Relaxed structures from a DFT study of these cases:
- a Ge dangling bond (backed by two Ge and one Si) with B in place of the Ge near the interface of SiO2 on relaxed Si0.25Ge0.75(001)
- a Ge dangling bond (backed by two Ge and one Si) near the interface of SiO2 on relaxed Si0.25Ge0.75(001)

They can include metastable forms and reference structures, such as a clean host or a free molecule. Learned potentials proposed many of the starting structures, and made any amorphous part.

A periodic cell (BGe69H3O72Si66, charge -2), relaxed in r2SCAN:
211
Lattice="11.2212 0 0 0 11.2212 0 0.0683 0.5976 30.4881" pbc="T T T"
O 10.537 5.427 0.029
O 11.152 0.328 0.375
O 5.398 9.305 0.439
O 3.585 11.133 0.428
Ge 6.682 1.188 0.529
B 1.448 7.237 0.615
Si 4.721 4.898 0.69
Si 0.985 1.49 0.841
Si 6.669 6.385 0.751
Si 10.152 10.32 0.824
Si 9.609 4.447 0.902
Ge 2.748 6.057 1.622
Si 5.861 8.376 1.719
Ge 0.295 8.502 1.744
Si 2.77 0.352 1.822
Ge 5.62 2.978 1.921
Ge 8.378 0.148 2.033
Ge 11.059 3.037 2.138
Ge 8.321 5.756 2.332
Ge 4.231 7.251 3.206
Ge 1.572 9.96 3.246
Ge 4.162 1.603 3.328
Ge 1.513 4.476 3.25
Ge 9.904 7.326 3.349
Ge 7.037 9.813 3.322
Ge 9.715 1.578 3.517
Ge 7 4.194 3.574
Si 2.787 3.002 4.722
Ge 5.515 5.733 4.741
Ge 0.017 5.777 4.711
Si 2.909 8.611 4.716
Ge 0.027 11.3 4.711
Ge 5.578 11.303 4.678
Si 8.464 8.58 4.799
Si 8.427 2.933 4.972
Ge 1.421 1.567 6.095
Si 4.149 4.337 6.148
Ge 7.028 7.149 6.104
Ge 1.451 7.205 6.085
Si 4.216 9.958 6.141
Ge 6.987 1.481 6.176
Si 9.86 4.383 6.171
Si 9.83 9.955 6.154
Ge 5.569 2.95 7.534
Ge 11.235 2.962 7.53
Ge 8.435 5.75 7.541
Ge 2.8 5.758 7.535
Ge 5.611 8.575 7.517
Ge 11.235 8.575 7.538
Ge 2.824 11.353 7.525
Ge 8.45 11.329 7.562
Ge 4.185 1.559 8.989
Ge 9.825 1.565 8.975
Ge 1.421 4.34 8.978
Ge 7.035 4.321 8.967
Ge 4.198 7.182 8.957
Ge 9.809 7.179 8.98
Ge 1.438 9.949 8.987
Ge 7.034 9.936 8.979
Si 2.83 2.981 10.381
Si 8.454 2.958 10.37
Ge 5.591 5.74 10.359
Ge 11.197 5.723 10.38
Si 2.836 8.564 10.381
Si 8.419 8.575 10.377
Ge 5.617 11.358 10.385
Ge 11.229 11.36 10.397
Ge 1.431 7.138 11.748
Si 4.22 9.946 11.745
Si 9.792 9.948 11.727
Ge 1.448 1.596 11.782
Ge 7.065 1.583 11.774
Si 9.804 4.32 11.768
Si 4.198 4.352 11.755
Ge 7.013 7.169 11.755
Ge 5.642 3.044 13.149
Ge 8.41 5.719 13.139
Ge 11.162 8.532 13.075
Ge 2.893 11.374 13.141
Ge 11.229 2.996 13.206
Ge 2.808 5.693 13.191
Ge 5.573 8.561 13.182
Ge 8.469 11.352 13.168
Ge 1.375 9.944 14.411
Ge 4.327 1.598 14.575
Ge 9.83 1.584 14.622
Ge 9.82 7.091 14.554
Ge 4.12 7.17 14.622
Ge 7.074 9.913 14.577
Ge 1.438 4.326 14.723
Ge 6.983 4.451 14.675
Si 8.504 8.531 15.943
Si 2.649 8.582 15.913
Si 2.872 2.859 16.05
Si 8.416 3.006 15.973
Ge 0.076 11.338 15.954
Ge 5.753 11.364 16.002
Ge 11.234 5.817 16.127
Ge 5.554 5.917 16.134
Ge 3.762 10.356 17.026
Si 2.036 0.846 17.132
Si 10.307 9.515 17.131
Si 7.22 1.548 17.349
Si 0.826 7.828 17.266
Si 4.259 4.292 17.371
Si 7.046 7.394 17.425
Ge 9.889 4.204 17.467
H 10.901 3.165 17.976
O 8.425 0.924 18.32
O 7.724 6.286 18.401
Si 5.548 2.671 18.532
O 3.305 5.078 18.509
O 6.487 8.562 18.465
H 3.953 9.996 18.498
O 9.913 9.968 18.679
O 1.865 0.792 18.801
O 1.03 7.689 18.921
O 4.377 1.596 18.97
Si 8.876 5.498 19.209
Si 9.02 11.104 19.407
Si 2.945 1.575 19.72
O 0.894 5.194 19.656
Si 2.392 4.616 19.763
O 9.946 6.598 19.767
O 2.297 3.033 19.863
O 6.191 3.191 19.932
Si 0.326 6.68 19.973
Si 6.66 9.168 19.958
O 7.719 10.382 20.063
O 9.959 0.65 20.513
O 8.154 4.825 20.507
O 5.219 9.705 20.511
Si 6.705 4.283 20.985
O 5.591 5.457 21.045
O 7.147 8.004 20.996
O 3.22 0.992 21.187
O 2.991 5.121 21.168
O 3.95 7.523 21.253
O 0.661 7.099 21.491
Si 4.222 5.993 21.703
Si 4.419 8.993 21.738
Si 10.577 11.506 21.982
O 3.134 9.836 22.216
O 10.09 9.981 22.181
O 0.973 11.491 22.193
O 6.856 3.526 22.39
Si 2.58 11.36 22.389
Si 6.947 7.989 22.607
O 5.532 8.752 22.919
O 9.961 1.28 23.096
Si 0.502 6.865 23.08
O 6.963 6.477 23.159
O 4.234 5.857 23.312
O 11.044 5.446 23.444
O 8.14 8.732 23.353
Si 9.675 9.147 23.489
O 10.721 7.96 23.689
O 3.129 0.664 23.817
O 1.934 7.002 23.803
Si 6.59 3.087 23.916
O 5.219 2.253 24.051
Si 9.366 1.968 24.442
O 7.76 2.07 24.352
Si 3.221 6.321 24.496
O 9.956 3.445 24.573
Si 7.208 5.944 24.679
O 6.573 4.453 24.801
Si 10.196 5.015 24.764
O 9.71 10.055 24.779
Si 4.115 1.407 24.877
O 8.802 5.83 24.884
O 2.82 5.023 25.35
O 3.945 7.418 25.426
O 3.216 2.462 25.693
O 6.542 7.038 25.682
O 9.741 1.157 25.788
O 4.82 11.615 25.937
Si 10.237 10.858 26.038
O 11.05 5.306 26.091
O 0.635 10.824 26.107
Si 3.263 3.898 26.42
Si 5.202 7.626 26.431
O 5.228 9.193 26.849
O 4.722 4.214 27.026
Si 4.537 10.627 27.217
O 2.927 10.522 27.332
O 9.636 10.149 27.354
Si 1.439 11.097 27.5
O 2.269 3.875 27.661
Si 10.834 5.232 27.703
O 1.319 1.454 27.781
O 5.025 6.732 27.76
O 9.301 5.682 27.997
O 11.014 3.674 28.188
O 6.879 4.83 28.238
Si 5.305 5.184 28.185
Si 1.217 2.927 28.423
O 0.711 6.207 28.386
O 5.07 11.196 28.646
Si 10.367 9.731 28.748
O 0.675 10.294 28.666
Si 8.109 5.478 29.072
O 10.462 8.173 29.061
O 4.602 4.951 29.611
O 7.518 6.852 29.745
Si 0.326 7.108 29.734
H 7.421 2.32 29.755
O 9.511 10.462 29.901
O 1.601 2.841 29.977
O 8.606 4.464 30.253
Si 5.117 11.354 30.297

A periodic cell (BGe69H3O72Si66, charge -1, net moment 1 μB), relaxed in r2SCAN:
211
Lattice="11.2212 0 0 0 11.2212 0 0.0683 0.5976 30.4881" pbc="T T T"
O 10.526 5.458 0.084
O 11.155 0.304 0.387
O 3.571 11.12 0.436
Ge 6.673 1.178 0.516
O 5.371 9.293 0.451
Si 4.719 4.881 0.691
Si 6.664 6.38 0.748
B 1.42 7.203 0.652
Si 0.979 1.482 0.83
Si 10.136 10.313 0.828
Si 9.594 4.442 0.911
Ge 2.745 5.994 1.686
Si 5.86 8.369 1.722
Si 2.762 0.354 1.825
Ge 0.236 8.494 1.802
Ge 5.622 2.967 1.912
Ge 8.366 0.149 2.023
Ge 11.047 3.024 2.127
Ge 8.301 5.743 2.337
Ge 4.231 7.246 3.225
Ge 4.164 1.601 3.323
Ge 1.479 4.452 3.269
Ge 7.035 9.815 3.317
Ge 1.562 9.961 3.258
Ge 9.883 7.295 3.368
Ge 9.705 1.571 3.514
Ge 6.986 4.184 3.579
Si 2.799 3.01 4.722
Ge 5.518 5.736 4.748
Ge 0.014 5.774 4.734
Si 2.903 8.611 4.725
Ge 0.026 11.307 4.71
Ge 5.577 11.303 4.679
Si 8.47 8.59 4.797
Si 8.42 2.926 4.971
Ge 1.419 1.574 6.091
Ge 1.453 7.207 6.097
Ge 7.032 7.153 6.102
Si 4.215 9.962 6.139
Ge 6.985 1.478 6.181
Si 4.151 4.349 6.154
Si 9.848 4.375 6.173
Si 9.838 9.959 6.154
Ge 2.829 0.148 7.522
Ge 5.572 2.954 7.535
Ge 11.234 2.965 7.535
Ge 2.801 5.763 7.544
Ge 8.436 5.754 7.545
Ge 5.619 8.581 7.517
Ge 11.237 8.579 7.542
Ge 8.452 11.332 7.566
Ge 4.187 1.569 8.992
Ge 9.829 1.568 8.976
Ge 1.42 4.344 8.981
Ge 7.036 4.326 8.966
Ge 4.207 7.186 8.957
Ge 9.81 7.184 8.981
Ge 7.038 9.938 8.982
Ge 1.44 9.963 8.981
Si 2.83 2.987 10.384
Si 8.457 2.965 10.368
Ge 5.597 5.746 10.361
Ge 11.197 5.727 10.381
Si 2.844 8.578 10.376
Si 8.421 8.578 10.379
Ge 5.623 11.367 10.386
Ge 11.234 11.367 10.398
Ge 1.435 7.146 11.738
Si 4.227 9.955 11.746
Si 9.795 9.954 11.726
Ge 1.452 1.602 11.786
Ge 7.07 1.591 11.772
Si 9.807 4.323 11.768
Si 4.2 4.36 11.753
Ge 7.016 7.174 11.758
Ge 5.645 3.048 13.147
Ge 8.414 5.724 13.138
Ge 11.171 8.539 13.074
Ge 2.897 11.38 13.145
Ge 11.232 3.003 13.206
Ge 2.814 5.711 13.189
Ge 5.58 8.569 13.182
Ge 8.473 11.36 13.169
Ge 1.38 9.95 14.411
Ge 9.826 7.094 14.549
Ge 4.334 1.603 14.573
Ge 9.834 1.593 14.622
Ge 4.127 7.182 14.624
Ge 7.08 9.921 14.576
Ge 1.44 4.34 14.718
Ge 6.989 4.455 14.671
Si 8.511 8.538 15.936
Si 2.654 8.59 15.914
Ge 0.079 11.345 15.948
Si 2.878 2.872 16.04
Si 8.422 3.015 15.973
Ge 5.759 11.37 16.001
Ge 11.238 5.823 16.127
Ge 5.561 5.923 16.131
Ge 3.767 10.365 17.022
Si 2.039 0.857 17.121
Si 10.312 9.523 17.129
Si 7.225 1.556 17.349
Si 0.831 7.835 17.267
Si 4.268 4.298 17.371
Si 7.055 7.398 17.421
Ge 9.896 4.209 17.468
H 10.913 3.167 17.96
O 8.429 0.925 18.312
O 7.736 6.287 18.388
Si 5.551 2.674 18.538
O 3.31 5.083 18.5
O 6.492 8.563 18.455
H 3.961 10.008 18.493
O 9.915 9.973 18.672
O 1.866 0.799 18.786
O 1.031 7.696 18.919
O 4.375 1.598 18.953
Si 8.88 5.502 19.211
Si 9.021 11.108 19.406
O 0.9 5.201 19.643
Si 2.946 1.579 19.711
O 2.299 3.038 19.846
Si 2.396 4.62 19.757
O 9.95 6.6 19.765
O 6.188 3.187 19.939
Si 0.33 6.684 19.973
Si 6.66 9.168 19.952
O 7.718 10.384 20.053
O 9.959 0.653 20.509
O 8.154 4.824 20.5
O 5.218 9.702 20.498
Si 6.707 4.282 20.99
O 5.594 5.456 21.046
O 7.148 8.004 20.987
O 3.222 0.996 21.176
O 2.996 5.119 21.161
O 3.949 7.521 21.244
O 0.67 7.099 21.489
Si 4.223 5.994 21.7
Si 4.417 8.993 21.728
Si 10.58 11.509 21.979
O 3.132 9.838 22.203
O 10.097 9.983 22.177
O 0.975 11.501 22.185
O 6.866 3.526 22.394
Si 2.582 11.363 22.38
Si 6.946 7.993 22.6
O 5.53 8.753 22.909
O 9.958 1.279 23.093
Si 0.507 6.869 23.079
O 6.966 6.482 23.158
O 4.231 5.861 23.309
O 8.137 8.742 23.342
O 11.058 5.446 23.446
Si 9.674 9.148 23.481
O 10.713 7.955 23.681
O 3.134 0.663 23.808
O 1.935 7.016 23.807
Si 6.596 3.088 23.919
O 5.228 2.248 24.053
Si 9.375 1.969 24.442
O 7.769 2.079 24.364
Si 3.221 6.329 24.493
O 9.977 3.441 24.574
Si 7.211 5.944 24.675
O 6.569 4.457 24.801
Si 10.203 5.012 24.758
O 9.71 10.048 24.779
Si 4.115 1.407 24.871
O 8.805 5.821 24.879
O 2.816 5.032 25.35
O 3.952 7.419 25.427
O 3.214 2.465 25.681
O 6.551 7.035 25.687
O 9.755 1.154 25.786
O 4.807 11.616 25.943
Si 10.24 10.853 26.033
O 11.049 5.308 26.095
O 0.638 10.802 26.112
Si 3.256 3.899 26.41
Si 5.21 7.625 26.429
O 5.238 9.191 26.852
O 4.71 4.214 27.03
Si 4.536 10.62 27.214
O 2.928 10.498 27.346
O 9.636 10.152 27.355
Si 1.442 11.078 27.501
O 2.256 3.867 27.65
Si 10.827 5.21 27.699
O 1.326 1.435 27.784
O 5.028 6.735 27.764
O 9.299 5.671 28.008
O 11.002 3.652 28.181
Si 5.293 5.186 28.183
O 6.865 4.819 28.256
Si 1.212 2.913 28.41
O 0.7 6.171 28.414
Si 10.367 9.726 28.742
O 0.679 10.281 28.678
O 5.063 11.188 28.652
Si 8.101 5.469 29.072
O 10.465 8.165 29.052
O 4.582 4.96 29.612
H 7.414 2.309 29.744
Si 0.307 7.095 29.732
O 7.518 6.846 29.751
O 9.51 10.441 29.907
O 1.591 2.831 29.969
O 8.606 4.459 30.257
Si 5.102 11.343 30.296

A periodic cell (BGe69H3O72Si66, charge +2), relaxed in r2SCAN:
211
Lattice="11.2212 0 0 0 11.2212 0 0.0683 0.5976 30.4881" pbc="T T T"
O 10.457 5.765 0
O 11.202 0.276 0.361
O 5.38 9.287 0.444
Ge 6.675 1.164 0.495
O 3.578 11.103 0.456
Si 4.8 4.834 0.723
Si 1.021 1.468 0.834
Si 6.671 6.403 0.782
Si 10.131 10.345 0.814
Si 9.667 4.568 0.903
B 1.502 7.234 1.44
Si 5.883 8.404 1.732
Si 2.792 0.353 1.847
Ge 5.658 2.93 1.95
Ge 2.873 5.856 1.878
Ge 8.376 0.179 2.023
Ge 0.122 8.562 1.994
Ge 11.1 3.078 2.07
Ge 8.316 5.757 2.357
Ge 4.321 7.305 3.318
Ge 7.058 9.84 3.336
Ge 1.622 10.021 3.347
Ge 4.182 1.592 3.36
Ge 1.443 4.41 3.399
Ge 9.731 1.624 3.486
Ge 9.841 7.242 3.519
Ge 7.01 4.178 3.602
Ge 0.038 0.147 4.739
Ge 5.605 0.093 4.717
Si 2.848 2.998 4.786
Ge 5.574 5.739 4.809
Si 2.922 8.62 4.79
Ge 0.032 5.776 4.851
Si 8.462 8.635 4.861
Si 8.448 2.932 4.988
Ge 7.014 1.488 6.211
Ge 1.441 1.591 6.151
Si 4.184 4.362 6.199
Si 9.85 4.359 6.241
Ge 1.485 7.223 6.168
Ge 7.06 7.168 6.17
Si 4.247 9.979 6.184
Si 9.864 9.994 6.185
Ge 2.854 0.159 7.568
Ge 0.033 2.969 7.597
Ge 5.603 2.959 7.572
Ge 2.832 5.767 7.596
Ge 8.456 5.76 7.604
Ge 0.032 8.605 7.58
Ge 5.638 8.593 7.571
Ge 8.473 11.347 7.604
Ge 4.214 1.58 9.03
Ge 9.847 1.566 9.023
Ge 7.05 4.331 9.011
Ge 1.444 4.353 9.026
Ge 4.232 7.191 9.004
Ge 9.835 7.198 9.02
Ge 1.456 9.977 9.021
Ge 7.062 9.953 9.021
Si 2.85 2.99 10.418
Si 8.472 2.964 10.399
Ge 5.616 5.749 10.403
Ge 11.216 5.735 10.417
Si 2.861 8.586 10.405
Si 8.44 8.584 10.411
Ge 0.031 11.371 10.441
Ge 5.643 11.375 10.421
Ge 1.469 1.608 11.817
Ge 7.087 1.596 11.809
Si 9.822 4.32 11.792
Si 4.216 4.362 11.788
Ge 1.456 7.152 11.771
Ge 7.037 7.178 11.786
Si 4.241 9.959 11.771
Si 9.811 9.954 11.761
Ge 11.185 8.535 13.104
Ge 11.245 3.003 13.23
Ge 5.661 3.05 13.179
Ge 2.829 5.711 13.219
Ge 8.424 5.713 13.153
Ge 5.589 8.567 13.198
Ge 2.911 11.383 13.166
Ge 8.488 11.362 13.2
Ge 1.397 9.953 14.43
Ge 4.342 1.603 14.593
Ge 9.839 7.068 14.56
Ge 4.146 7.182 14.647
Ge 7.085 9.913 14.586
Ge 9.846 1.598 14.651
Ge 1.449 4.335 14.741
Ge 7.002 4.461 14.7
Si 8.505 8.507 15.922
Si 2.672 8.592 15.924
Si 8.436 3.024 15.998
Ge 0.084 11.338 15.964
Ge 5.757 11.36 16.003
Si 2.885 2.868 16.059
Ge 11.246 5.806 16.148
Ge 5.566 5.916 16.16
Ge 3.776 10.364 17.043
Si 2.043 0.853 17.135
Si 10.31 9.483 17.089
Si 7.217 1.545 17.332
Si 0.846 7.826 17.259
Si 4.266 4.294 17.401
Si 7.069 7.38 17.445
Ge 9.914 4.201 17.51
H 10.937 3.156 17.982
O 8.439 0.875 18.238
O 7.753 6.268 18.406
O 3.309 5.074 18.531
O 6.506 8.543 18.476
H 3.984 10.007 18.511
Si 5.559 2.665 18.55
O 9.859 9.874 18.627
O 1.867 0.802 18.794
O 1.036 7.717 18.909
O 4.372 1.616 18.995
Si 8.902 5.508 19.251
Si 9.014 11.056 19.335
Si 2.931 1.59 19.73
O 0.911 5.246 19.709
Si 2.392 4.625 19.794
O 9.959 6.623 19.796
O 2.268 3.042 19.87
O 6.251 3.183 19.922
Si 0.339 6.735 19.991
Si 6.671 9.166 19.965
O 7.706 10.401 20.039
O 10.024 0.574 20.385
O 8.18 4.837 20.55
O 5.224 9.683 20.515
Si 6.728 4.271 20.994
O 7.191 8.03 21.022
O 5.607 5.437 21.055
O 3.188 0.99 21.194
O 3.009 5.1 21.202
O 3.971 7.503 21.293
O 0.673 7.229 21.495
Si 4.244 5.971 21.721
Si 4.434 8.982 21.751
Si 10.569 11.433 21.869
O 10.032 9.934 22.138
O 3.144 9.82 22.226
O 0.945 11.419 22.186
O 6.838 3.501 22.402
Si 2.557 11.329 22.375
Si 6.964 7.998 22.625
O 9.861 1.225 22.904
O 5.552 8.762 22.939
Si 0.535 6.991 23.079
O 6.938 6.469 23.159
O 4.252 5.83 23.342
O 11.061 5.564 23.401
O 8.161 8.674 23.44
Si 9.67 9.188 23.51
O 3.079 0.647 23.817
O 1.964 7.048 23.815
O 10.79 8.072 23.777
Si 6.565 3.046 23.915
O 9.684 3.529 24.016
O 5.164 2.273 24.09
Si 9.298 1.988 24.192
O 7.691 1.958 24.339
Si 10.082 4.976 24.521
Si 3.229 6.327 24.491
Si 7.195 5.925 24.658
O 6.62 4.412 24.822
O 9.673 10.178 24.764
Si 4.062 1.387 24.865
O 8.802 5.884 24.894
O 2.775 5.041 25.364
O 3.951 7.391 25.469
O 9.949 1.393 25.564
O 3.151 2.43 25.707
O 6.554 6.984 25.718
O 10.874 4.803 25.939
Si 10.279 11.074 25.919
O 4.75 11.591 25.947
O 0.659 10.832 26.067
Si 3.183 3.877 26.387
Si 5.224 7.6 26.435
O 5.288 9.162 26.871
O 4.609 4.169 27.096
Si 4.536 10.571 27.195
O 2.935 10.338 27.344
O 9.605 10.609 27.331
Si 10.858 4.843 27.501
Si 1.47 10.953 27.465
O 2.083 3.847 27.575
O 5.053 6.707 27.788
O 1.417 1.292 27.877
O 0.501 6.088 28.122
O 6.853 4.737 28.248
Si 5.257 5.156 28.183
O 9.392 5.687 28.163
O 10.945 3.425 28.25
Si 1.239 2.773 28.428
O 10.091 8.238 28.524
Si 10.272 9.854 28.583
O 0.65 10.114 28.596
O 5.027 11.171 28.644
Si 10.523 6.792 28.951
Si 8.008 5.378 29.137
H 7.412 2.32 29.73
O 4.611 4.952 29.653
O 7.513 6.795 29.757
O 9.551 10.335 29.934
O 1.655 2.81 29.974
O 8.688 4.463 30.286
Si 5.095 11.331 30.275

A periodic cell (BGe69H3O72Si66), relaxed in r2SCAN:
211
Lattice="11.2212 0 0 0 11.2212 0 0.0683 0.5976 30.4881" pbc="T T T"
O 10.571 5.519 0.181
O 11.157 0.281 0.395
O 5.356 9.291 0.45
O 3.565 11.113 0.428
Ge 6.667 1.18 0.502
Si 4.724 4.866 0.678
Si 6.658 6.385 0.739
Si 0.975 1.473 0.819
B 1.292 7.087 0.766
Si 10.109 10.314 0.825
Si 9.602 4.453 0.931
Ge 2.766 5.95 1.744
Si 5.861 8.375 1.718
Si 2.762 0.357 1.815
Ge 5.62 2.961 1.908
Ge 0.168 8.504 1.874
Ge 8.352 0.161 2.018
Ge 11.041 3.01 2.12
Ge 8.279 5.734 2.339
Ge 4.24 7.265 3.242
Ge 4.162 1.598 3.318
Ge 1.438 4.437 3.301
Ge 7.029 9.824 3.315
Ge 1.573 9.968 3.268
Ge 9.85 7.258 3.415
Ge 9.698 1.568 3.516
Ge 6.972 4.176 3.585
Si 2.812 3.015 4.723
Si 2.9 8.614 4.739
Ge 0.024 11.312 4.712
Ge 5.575 11.308 4.683
Ge 5.518 5.737 4.756
Ge 0.012 5.777 4.774
Si 8.461 8.61 4.807
Si 8.414 2.924 4.973
Ge 1.417 1.583 6.089
Ge 1.457 7.216 6.117
Ge 7.031 7.159 6.108
Si 4.216 9.971 6.145
Ge 6.981 1.48 6.188
Si 4.151 4.357 6.162
Si 9.836 4.367 6.188
Si 9.841 9.966 6.162
Ge 2.829 0.161 7.524
Ge 5.571 2.958 7.541
Ge 11.234 2.966 7.544
Ge 5.62 8.588 7.523
Ge 2.802 5.766 7.556
Ge 8.433 5.76 7.553
Ge 11.234 8.586 7.553
Ge 8.452 11.337 7.572
Ge 4.188 1.575 8.998
Ge 9.829 1.569 8.983
Ge 1.419 4.346 8.988
Ge 7.034 4.331 8.972
Ge 4.211 7.191 8.963
Ge 9.81 7.187 8.988
Ge 7.04 9.943 8.987
Ge 1.44 9.974 8.984
Si 2.83 2.991 10.388
Si 8.458 2.969 10.369
Ge 11.197 5.73 10.386
Ge 5.599 5.751 10.367
Si 2.847 8.586 10.375
Si 8.422 8.581 10.383
Ge 5.625 11.372 10.389
Ge 11.236 11.373 10.405
Ge 1.438 7.153 11.736
Si 4.228 9.96 11.748
Si 9.796 9.957 11.728
Ge 1.454 1.607 11.791
Ge 7.072 1.596 11.774
Si 9.807 4.326 11.771
Si 4.201 4.364 11.755
Ge 7.019 7.178 11.762
Ge 5.647 3.053 13.149
Ge 8.415 5.726 13.139
Ge 11.173 8.542 13.074
Ge 2.9 11.384 13.146
Ge 11.234 3.007 13.208
Ge 2.816 5.717 13.188
Ge 5.581 8.573 13.183
Ge 8.475 11.364 13.17
Ge 1.383 9.954 14.41
Ge 9.829 7.094 14.547
Ge 4.337 1.607 14.573
Ge 9.835 1.597 14.623
Ge 4.131 7.185 14.624
Ge 7.081 9.924 14.574
Ge 1.442 4.344 14.717
Ge 6.991 4.459 14.673
Si 8.512 8.539 15.931
Si 2.657 8.594 15.91
Ge 0.08 11.347 15.945
Si 2.881 2.876 16.038
Si 8.425 3.019 15.973
Ge 5.76 11.372 15.999
Ge 11.239 5.824 16.126
Ge 5.562 5.925 16.132
Ge 3.769 10.368 17.02
Si 2.04 0.861 17.117
Si 10.313 9.523 17.122
Si 7.226 1.558 17.344
Si 0.834 7.837 17.26
Si 4.27 4.301 17.375
Si 7.059 7.399 17.419
Ge 9.902 4.21 17.47
H 10.921 3.166 17.951
O 8.432 0.921 18.297
O 7.741 6.285 18.38
Si 5.554 2.673 18.538
O 3.311 5.085 18.501
O 6.496 8.564 18.45
H 3.966 10.01 18.49
O 9.913 9.968 18.664
O 1.866 0.803 18.779
O 4.374 1.601 18.947
O 1.035 7.699 18.909
Si 8.885 5.505 19.21
Si 9.021 11.106 19.396
O 0.902 5.208 19.644
Si 2.945 1.581 19.707
O 2.299 3.039 19.844
Si 2.396 4.622 19.758
O 9.954 6.606 19.762
O 6.199 3.18 19.938
Si 6.663 9.169 19.948
Si 0.334 6.691 19.967
O 7.718 10.387 20.045
O 9.964 0.652 20.494
O 8.158 4.825 20.498
O 5.219 9.699 20.494
Si 6.714 4.277 20.988
O 5.597 5.448 21.043
O 7.155 8.006 20.983
O 3.223 0.992 21.169
O 2.997 5.118 21.163
O 3.958 7.517 21.249
O 0.676 7.119 21.481
Si 4.229 5.988 21.698
Si 4.422 8.991 21.726
Si 10.582 11.507 21.963
O 3.137 9.835 22.202
O 10.087 9.986 22.17
O 0.976 11.49 22.177
O 6.875 3.523 22.393
Si 2.583 11.357 22.37
Si 6.951 7.991 22.595
O 5.538 8.756 22.908
O 9.964 1.284 23.074
Si 0.518 6.887 23.068
O 6.96 6.479 23.152
O 4.239 5.851 23.31
O 8.146 8.724 23.347
O 11.063 5.464 23.429
Si 9.677 9.151 23.476
O 10.735 7.975 23.686
O 3.131 0.663 23.8
O 1.946 7.019 23.8
Si 6.604 3.082 23.917
O 5.232 2.248 24.057
Si 9.382 1.974 24.42
O 7.774 2.067 24.363
O 9.968 3.454 24.543
Si 3.227 6.326 24.486
Si 10.202 5.021 24.729
Si 7.215 5.941 24.665
O 6.585 4.45 24.803
O 9.703 10.057 24.774
Si 4.114 1.404 24.86
O 8.811 5.836 24.871
O 2.815 5.034 25.351
O 3.955 7.413 25.429
O 3.212 2.459 25.679
O 6.558 7.025 25.69
O 9.791 1.173 25.767
O 4.797 11.608 25.937
Si 10.249 10.867 26.014
O 11.047 5.299 26.077
O 0.645 10.782 26.113
Si 3.253 3.894 26.399
Si 5.218 7.62 26.421
O 5.248 9.185 26.853
O 4.706 4.207 27.03
Si 4.541 10.611 27.203
O 9.637 10.187 27.35
O 2.934 10.473 27.36
Si 1.45 11.058 27.497
O 2.249 3.858 27.642
Si 10.815 5.181 27.669
O 1.328 1.414 27.788
O 5.035 6.733 27.765
O 9.303 5.675 28.008
O 10.992 3.63 28.162
Si 5.287 5.182 28.176
O 6.859 4.807 28.279
Si 1.208 2.898 28.393
O 0.681 6.138 28.419
O 5.065 11.184 28.645
Si 10.362 9.738 28.723
O 0.687 10.259 28.683
O 10.455 8.166 29.015
Si 8.101 5.472 29.066
O 4.564 4.962 29.605
H 7.412 2.323 29.737
Si 0.267 7.089 29.684
O 7.527 6.848 29.753
O 9.505 10.421 29.907
O 1.571 2.827 29.96
O 8.655 4.481 30.246
Si 5.099 11.341 30.283
